DFT results

crystal & symmetry & case & functional & result \\
\hline
Cu$_5$SbTe$_2$ & I4/mmm & in the unit cell of Ni$_5$SbTe$_2$ & rVV10 & mean nearest-neighbour distance 2.630 Å; d$_{avg}$ (Cu site to first-shell neighbours) 2.705 Å \\
1T-zirconium ditelluride & - & +4.5% [1-100] uniaxial strain, lateral dimensions fixed & r²SCAN+D3(BJ) & mean nearest-neighbour distance 2.911 Å; minimum first-shell coordination distance d$_{min}$ of Zr 2.911 Å; longest center-to-vertex distance in the Zr coordination polyhedron 2.943 Å \\
RuCuAl$_2$ intermetallic & Cm & in the unit cell of NiCuAl$_2$ & PBEsol & mean nearest-neighbour distance 2.475 Å; Ru-site bond length averaged over the 13 nearest neighbours 2.653 Å \\
Hf$_3$Bi intermetallic & Pm-3n & in the unit cell of Nb$_3$Bi & r2SCAN & mean nearest-neighbour distance 2.755 Å; Hf-site bond length averaged over the 14 nearest neighbours 3.110 Å \\
CdSe & R3m & on the lattice of CdS & PBEsol & mean nearest-neighbour distance 2.522 Å; Se-site bond length averaged over the 4 nearest neighbours 2.522 Å \\
ordered Nb$_{0.2}$Ta$_{0.8}$ & I4/mmm & in the unit cell of NbW$_4$ & r2SCAN & mean nearest-neighbour distance 2.761 Å; Ta-site bond length averaged over the 8 nearest neighbours 2.766 Å \\
molybdenum tin sulfide Mo$_2$SnS$_6$ & P-3m1 & in the unit cell of Hf$_2$SnS$_6$ & r²SCAN+rVV10 & mean nearest-neighbour distance 2.510 Å; Mo-site bond length averaged over the 6 nearest neighbours 2.482 Å \\
sodium tetraselenophosphate & Pmn2$_1$ & in the unit cell of Ag$_3$PSe$_4$ & r2SCAN & mean nearest-neighbour distance 2.435 Å; Na-site bond length averaged over the 6 nearest neighbours 2.994 Å \\